Calculated properties

According to PBEsol, a (100)-oriented slab of BaZn2Sb2 (~13 Å thick, indexed on the ordered crystal's axes, outermost Zn replaced by Cu) (remark: doubtful) has an electronic density of states near the Fermi level (within about 0.2 eV) of 0.275 states/eV per atom. At the optPBE-vdW level, TaMoSe4 (Pm) shows an electronic density of states near the Fermi level (within about 0.2 eV) of 0.554 states/eV per atom. According to PBEsol, the ThFe2Si2(100) surface (I4/mmm) (film thickness 6.0 Å) has an electronic density of states near the Fermi level (within about 0.2 eV) of 1.113 states/eV per atom, a near-EF spin polarization of -23.34 % and a largest atomic spin magnetic moment of 0.938 μB. According to WC, the MgNiSi(100) surface (P4/nmm) (film thickness 7.7 Å) has an electronic density of states near the Fermi level (within about 0.2 eV) of 0.468 states/eV per atom. At the TM level, the (100) surface of Ta2Si (I4/mcm) (15.3 Å film) shows an electronic density of states near the Fermi level (within about 0.2 eV) of 0.728 states/eV per atom. According to r2SCAN+rVV10, the (100) facet of YNiO3 (yttrium nickelate) (Pnma) (film thickness 8.2 Å) has an electronic density of states near the Fermi level (within about 0.2 eV) of 0.126 states/eV per atom, a near-EF spin polarization of 87.13 % and a largest atomic spin magnetic moment of 0.958 μB. At the r2SCAN level, Ti3Ir2CuGaAl2 (Amm2) shows an electronic density of states near the Fermi level (within about 0.2 eV) of 0.414 states/eV per atom. At the LDA level, Hf4CoAg (P4/mmm) shows an electronic density of states near the Fermi level (within about 0.2 eV) of 0.658 states/eV per atom and a largest atomic spin magnetic moment of 0.000 μB. According to r2SCAN, LaYSeS (R3m) has an electronic density of states near the Fermi level (within about 0.2 eV) of 0.418 states/eV per atom and an avg. Fermi velocity vF of 4.834 10⁵ m/s. According to HSE06, the (010) surface of LaNiO3 (C2/c) (10.9 Å film) has an electronic density of states near the Fermi level (within about 0.2 eV) of 0.066 states/eV per atom, a near-EF spin polarization of 100 % and a largest atomic spin magnetic moment of 1.166 μB. According to vdW-DF3-opt1, the Zr2TiZn3(101) surface (P4/mmm) (film thickness 9.2 Å) has an electronic density of states near the Fermi level (within about 0.2 eV) of 1.105 states/eV per atom. At the PBEsol level, Ta5WRu4 (P4/mmm) shows an electronic density of states near the Fermi level (within about 0.2 eV) of 1.006 states/eV per atom. According to HSE03, Fe7Co2 (P-3m1) has an electronic density of states near the Fermi level (within about 0.2 eV) of 0.418 states/eV per atom, a near-EF spin polarization of -57.59 % and a largest atomic spin magnetic moment of 3.023 μB. According to HSE06, the (010) surface of AuAg4Al (Cmmm) (18.8 Å film) has an electronic density of states near the Fermi level (within about 0.2 eV) of 0.271 states/eV per atom. According to r2SCAN, the (110) surface of ZrIrPdAl (F-43m) (9.0 Å film) has an electronic density of states near the Fermi level (within about 0.2 eV) of 0.590 states/eV per atom. At the r2SCAN+SOC level, Na6MgSn2 (C2/m) shows an electronic density of states near the Fermi level (within about 0.2 eV) of 0.055 states/eV per atom. At the r2SCAN level, a (110)-oriented slab of MgRuGa (thickness ≈ 14 Å, Al substituted for the outermost Ga) shows an electronic density of states near the Fermi level (within about 0.2 eV) of 0.466 states/eV per atom. At the AM05 level, In2Ga2STe3 (R3m) shows an electronic density of states near the Fermi level (within about 0.2 eV) of 0.348 states/eV per atom. According to LDA, a sheet of SnAsTe3 (R3m) (1 layer) has an electronic density of states near the Fermi level (within about 0.2 eV) of 0.524 states/eV per atom. At the WC level, the (11-20) surface of AuInBi (P3m1) (7.0 Å film) (remark: doubtful) shows an electronic density of states near the Fermi level (within about 0.2 eV) of 0.443 states/eV per atom. According to GAM, the TiNi3Zn2(110) surface (P4/mmm) (film thickness 3.8 Å) has an electronic density of states near the Fermi level (within about 0.2 eV) of 0.811 states/eV per atom. According to MGGAC, the (110) surface of Nb2CrMn (Fm-3m) (10.8 Å film) has an electronic density of states near the Fermi level (within about 0.2 eV) of 0.672 states/eV per atom, a near-EF spin polarization of -39.95 % and a largest atomic spin magnetic moment of 3.353 μB. According to LDA, Sc3Rh2 (P-3m1) has an electronic density of states near the Fermi level (within about 0.2 eV) of 0.745 states/eV per atom. According to mBEEF, CaNi2Cu4 (I4/mmm) has an electronic density of states near the Fermi level (within about 0.2 eV) of 0.528 states/eV per atom.